DFT results

NSnSr3 in #221; r2SCAN+rVV10; formation energy per atom: -0.82 eV/atom
Bi2S2Te in #166; r2SCAN+D3; formation energy per atom: -0.31 eV/atom